Task: estimate the r²SCAN shifted to the HSE06 gap result for Li1 Mn1 Sb1 in P4/nmm.
Answer: calculated optical absorption onset relative to Eg 0.61 eV, direct optical absorption onset E_onset at 10 μm⁻¹ 2.33 eV, coefficient of direct absorption for 589 nm light 3.4 per μm and theoretical maximum power conversion efficiency of a 0.5 μm thick solar cell from direct absorption 15.3 %

Q: What does r²SCAN+U give for Ca1 Mo2 O10 P2 in C2/c?
A: The hole effective mass along the a axis is 0.33 mₑ, the effective hole mass parallel to b is 0.88 mₑ and the effective mass of holes along c* is 19 mₑ.